With PBE, we obtain for MgZn4O5 (R3m) an elastic modulus C13 of 80.40 GPa, an elastic modulus C33 of 214.4 GPa and an elastic modulus C44 of 36.03 GPa.